{"compound": "free-standing wz-ZnO(0001) (bulk space group P6_3mc, thickness of 6 cation layers)", "system": "2×2 cell, adsorbates: OH⁻ (positive face) and H⁺ (negative face), coverage 1 per 36 Å² on each face", "method": "PBEsol on r2SCAN+rVV10 geometries", "remark": "not checked against measurements; unsure, as the film's gap is nearly or fully closed in r2SCAN+rVV10; includes the effect of the field from its faces' net charge; the bare film is only metastable", "energy change from the bare film (per pair of charges put on the faces, taking up H2O, negative if favorable) [eV]": -3.230}
{"compound": "isolated slab with 6 metal-atom layers built from bulk ferroelectric Pca21 HfO2 in the (011) orientation", "system": "polar axis along c, 3 H2O adsorbed on each surface and 1 H⁺ transferred from the positive to the negative surface per 37 Å² cell", "method": "PBEsol on r2SCAN+rVV10 geometries", "remark": "not checked against measurements; the bare film is only metastable", "energy change from the bare film (per cell, taking up H2O, negative if favorable) [eV]": -9.658}